First-principles data

When BeZnSnSiAs4 (space group I-4) is calculated with PBEsol, the transverse wave speed c_T in a polycrystalline solid is 2.900 km s⁻¹ and the θ_D^el is 343.7 K. We ran PBEsol+SOC on L12 PtNi3 (space group Pm-3m, cubic) and found that its average DOS within approximately ±0.4 eV of the Fermi level is 1.558 states/eV per atom, its maximum site-projected spin moment is 0.652 Bohr magnetons and its maximum on-site orbital magnetic moment (absolute value) is 0.103 Bohr magnetons.